Within LDA, CsCl-type RhFe (at the lattice parameters of RhGa) is found to have an elastic-constant Debye temperature TD of 381.8 K.

rhombohedral PtNi2Ge4 (R-3m, no. 166) was studied in r2SCAN, where its mean atomic volume equals 15.3 Å3/atom.

Within rev-vdW-DF2, AgZn5 (Cmmm) (-2.25% uniaxial strain along [010]) is found to have a D(E) averaged from about 0.2 eV below to about 0.2 eV above EF of 0.314 states/eV per atom.

rhombohedral Cd4Zn3S6Se (R3m, no. 160) was studied in PET-OMat-S+D3(BJ) (machine-learned potential), where its lowest q = 0 optical phonon frequency ν_opt (minus sign if imaginary) equals 23.77 cm-1.

tetragonal LaNd2SnO (P4/mmm, no. 123) (biaxially strained by +1% in the (001) plane) was studied in HSE06 (remark: doubtful: the run may have ended in a false, metastable or unconverged electronic or spin state), where its total magnetic moment per atom equals 1.58 μB/atom.

TiS2 (P42/nmc) was studied in MACE-MPA-0+D3(BJ) (machine-learned potential), where its G_Hill equals 13.07 GPa, its Hill Young's modulus EH equals 34.77 GPa, its C11 equals 86.23 GPa, its C12 equals 18.98 GPa, its C13 equals 17.34 GPa and its C33 equals 42.85 GPa.

Within PBEsol, KLaSn2O6 (I-42m) (+2% biaxial strain in the (001) plane, other dimensions held) (remark: doubtful) is found to have a mh* (harmonic average over directions) of 1.348 m0.

tetragonal CeLi2Au3 (P4/mmm, no. 123) was studied in HSEsol, where its calculated band gap Eg equals 0.00 eV.